DFT results

dehydrated amorphous SiO2 with 1.4 free OH groups per nm² and strained, exposed Si atoms, Ge2H6 adsorbed, surface cell area 1.45 nm²
functional: r²SCAN+rVV10
remark: one patch of a glass that a learned potential made; the slab has a lower form
Δμz of the cell on adsorption, with z along the outward normal and positive meaning positive end outward: 0.08 e Å
zero-point vibrational energy correction to E_ads: 0.03 eV
harmonic-limit adsorption entropy at 250 °C, 1 bar: -151 J/(mol K)

clean Cu(111), trichloro(cyclopentadienyl)hafnium adsorbed, surface cell area 0.88 nm²
functional: r²SCAN+rVV10
Δμz of the cell on adsorption, with z along the outward normal and positive meaning positive end outward: 0.38 e Å
adsorption-induced change in work function, ΔW: -0.77 eV
zero-point vibrational energy correction to E_ads: 0.00 eV
harmonic-limit adsorption entropy at 250 °C, 1 bar: -188 J/(mol K)

bare TiN(100), C6H6 adsorbed, 1.16 nm² cell
functional: r²SCAN+rVV10
Δμz of the cell on adsorption, with z along the outward normal and positive meaning positive end outward: 0.14 e Å
adsorption-induced change in work function, ΔW: -0.23 eV
zero-point vibrational energy correction to E_ads: 0.00 eV
harmonic-limit adsorption entropy at 250 °C, 1 bar: -136 J/(mol K)

amorphous HfO2 film surface with an areal OH density of 6.7/nm², H2O adsorbed on a full inhibitor layer of (dimethylamino)trimethylsilane (bound by SiMe3(NMe2) + H* → SiC3H9* + C2H7N; 2.5 per nm²), surface cell area 1.19 nm²
functional: r²SCAN+rVV10
remark: one patch of a glass that a learned potential made
Δμz of the cell on adsorption, with z along the outward normal and positive meaning positive end outward: -0.01 e Å
zero-point vibrational energy correction to E_ads: 0.11 eV
harmonic-limit adsorption entropy at 250 °C, 1 bar: -153 J/(mol K)

a-Si3N4 surface bearing 4.3 NH2 groups and 4.3 NH groups per nm², acetylacetone (enol) adsorbed, surface cell area 1.16 nm²
functional: r²SCAN+rVV10
remark: one patch of a glass that a learned potential made; the slab has a lower form
Δμz of the cell on adsorption, with z along the outward normal and positive meaning positive end outward: 0.23 e Å
zero-point vibrational energy correction to E_ads: 0.04 eV
harmonic-limit adsorption entropy at 250 °C, 1 bar: -177 J/(mol K)

clean Ru(0001), dicarbonyl(cyclopentadienyl)cobalt adsorbed, surface cell area 1.01 nm²
functional: r²SCAN+rVV10
Δμz of the cell on adsorption, with z along the outward normal and positive meaning positive end outward: 0.48 e Å
adsorption-induced change in work function, ΔW: -0.89 eV
zero-point vibrational energy correction to E_ads: -0.05 eV
harmonic-limit adsorption entropy at 250 °C, 1 bar: -219 J/(mol K)